- tetragonal Mg14TiVO16 [P4/mmm, #123]: r2SCAN+U magnetization M 0.00 μB per atom
- orthorhombic Cr2C [Pnnm, #58]: r2SCAN magnetization M 0.00 μB per atom